Calculations on calcium tin oxide (Ca2SnO4) [Pbam] (ε_[001] = -1%, uniaxial) with PBE+D3 yield an E(ε) − E(0) of 0.864 meV/atom and a uniaxial normal stress (compression negative) of -2.094 GPa. Calculations on Hf3ZrO8 [P-42m] (-1% uniaxial strain along [001]) with DFT-LDA yield an E(ε) − E(0) of 1.318 meV/atom and a uniaxial normal stress (compression negative) of -3.637 GPa. With PET-MAD-S 1.6 (machine-learned potential), we obtain for Co1 Ge2 Ni3 Si2 [Pm] ((001)-plane biaxial strain: +3%) an E(ε) − E(0) of 15.51 meV/atom and a mean biaxial stress (tension positive) of 6.213 GPa. With PET-MAD-S 1.6 (machine-learned potential), we obtain for enargite Cu3AsS4 ((001)-plane biaxial strain: +1.5%) an E(ε) − E(0) of 4.016 meV/atom and a mean biaxial stress (tension positive) of 2.307 GPa. Calculations on TiSi2O6 [C2] (-1.2% uniaxial strain along [010]) with rigid-ion Morse (force field) yield an E(ε) − E(0) of 0.387 meV/atom and a uniaxial normal stress (compression negative) of -0.703 GPa. With DFT (PBE), we obtain for a 2D slab of Bi2 Ge1 S2 Te2 (uniaxial strain of +1.6% in the sheet plane, transverse to the shortest primitive vector) an E(ε) − E(0) of 0.997 meV/atom and a uniaxial stress (tension positive) of 0.976 N/m. With DFT (PBEsol), we obtain for Cd6 S2 Se3 Te1 [P31m] (ε_[0001] = -1.2%, uniaxial) an E(ε) − E(0) of 0.839 meV/atom and a uniaxial normal stress (compression negative) of -0.710 GPa. Calculations on In4 S2 Se1 Te1 [P3m1] ((0001)-plane biaxial strain: +1%) with PET-MAD-S 1.6+D3(BJ) (machine-learned potential) yield an E(ε) − E(0) of 1.429 meV/atom and a mean biaxial stress (tension positive) of 0.774 GPa. With DFT-LDA, we obtain for hcp Mg [P63/mmc] (+2.25% uniaxial strain along [11-20]) (remark: doubtful) an E(ε) − E(0) of -0.489 meV/atom. Calculations on Ge3 Si1 [P-4m2] ([100]–[001] shear strain: +3%) with GFN1-xTB (tight binding) yield an E(ε) − E(0) of 2.933 meV/atom and a τ of 1.321 GPa. Calculations on Fe4 Ge1 Si3 [R3] ((0001)-plane biaxial strain: +1%) with DFT (PBE) yield an E(ε) − E(0) of 2.895 meV/atom and a mean biaxial stress (tension positive) of 4.115 GPa. Calculations on tetragonal CsAuI3 [I4/mmm] ((100)-plane biaxial strain: +2.4%) with DFT (PBE) yield an E(ε) − E(0) of 1.911 meV/atom and a mean biaxial stress (tension positive) of 0.279 GPa. With revPBE+D3, we obtain for Bi2 S3 Sb2 Se3 [R3m] (ε_[1-100] = +1%, uniaxial) an E(ε) − E(0) of 0.513 meV/atom and a uniaxial normal stress (compression negative) of 0.612 GPa. With RPBE, we obtain for Al2 As1 P1 [R3m] ((0001)-plane biaxial strain: +4.5%) an E(ε) − E(0) of 42.17 meV/atom and a mean biaxial stress (tension positive) of 6.168 GPa. Calculations on O2 Si1 [Ima2] (uniaxially strained by +1.5% along [100], zero transverse strain) with Tersoff (force field) yield an E(ε) − E(0) of 1.272 meV/atom and a uniaxial normal stress (compression negative) of 1.459 GPa. With PET-OMAD-S (machine-learned potential), we obtain for BaPdZnAs2 [C2/m] (+2.4% biaxial strain in the (001) plane, other dimensions held) an E(ε) − E(0) of 10.11 meV/atom and a mean biaxial stress (tension positive) of 2.949 GPa. With PET-OMAD-S (machine-learned potential), we obtain for Ag3 B1 O3 [R-3c] ((0001)-plane biaxial strain: -0.75%) (remark: doubtful: it relaxed to a cell whose proportions differ from the given one's by over 8%) an E(ε) − E(0) of 0.262 meV/atom and a mean biaxial stress (tension positive) of -0.361 GPa. Calculations on lithium palladium hydride (Li2PdH4) [I4/mmm] ((001)-plane biaxial strain: +3%) with DFT (PBE) yield an E(ε) − E(0) of 3.951 meV/atom and a mean biaxial stress (tension positive) of 2.391 GPa. Calculations on aluminum gallium oxide (AlGa3O6) [Cm] (ε_[001] = -1%, uniaxial) with DFT (PBE) yield an E(ε) − E(0) of 0.794 meV/atom and a uniaxial normal stress (compression negative) of -2.310 GPa. Calculations on sodium scandium gold oxide (NaSc2AuO4) [C2/m] (ε_[100] = -0.8%, uniaxial) with MACE-MPA-0 (machine-learned potential) yield an E(ε) − E(0) of 0.499 meV/atom and a uniaxial normal stress (compression negative) of -1.349 GPa. With DFT (PBEsol), we obtain for Ga3AlN4 [Pm] (+1% biaxial strain in the (001) plane) an E(ε) − E(0) of 2.678 meV/atom and a mean biaxial stress (tension positive) of 3.892 GPa. Calculations on strontium lead titanium oxide (SrPbTi2O6) [P4/mmm] ((001)-plane biaxial strain: -2%) with MACE-MPA-0+D3(BJ) (machine-learned potential) yield an E(ε) − E(0) of 11.44 meV/atom and a mean biaxial stress (tension positive) of -7.854 GPa. With rigid-ion Morse (force field), we obtain for barium titanium oxide (BaTiO3) [Amm2] ((001)-plane biaxial strain: -1.2%) (remark: doubtful) an E(ε) − E(0) of 4.118 meV/atom and a mean biaxial stress (tension positive) of -4.367 GPa. With PET-OMAD-S (machine-learned potential), we obtain for intermetallic Ta2NbRu3 [P4/mmm] ((001)-plane biaxial strain: -3%) an E(ε) − E(0) of 19.54 meV/atom and a mean biaxial stress (tension positive) of -7.464 GPa.